Simulation summary

| Crystal | Space group | Theory | Mismatch between the occupied Pt d states and those of Cu [eV] |
|---|---|---|---|
| Pt3LaSi | P4mm | r²SCAN | 0.84 |